First-principles data

Re(OH)$_{2}$(g) dissociating to Re(OH)(g) and OH(g); r2SCAN-D4//ωB97X-D3(BJ) (remark: not checked against measurements; a ground state's spin is unsure); dissociation energy at 0 K 4.64 eV
the gas-phase dissociation SnCl2 → SnCl + Cl; CCSD(T)//ωB97X-D3(BJ) (remark: not checked against measurements); dissociation energy at 0 K 3.90 eV
gas-phase dissociation In(OMe) → In + OCH3; CCSD(T)//ωB97X-D3(BJ) (remark: not checked against measurements); dissociation energy at 0 K 3.47 eV
cleavage of the Ge(OH)–F bond in gas-phase GeF(OH); CCSD(T)//ωB97X-D3(BJ) (remark: not checked against measurements); dissociation energy at 0 K 5.68 eV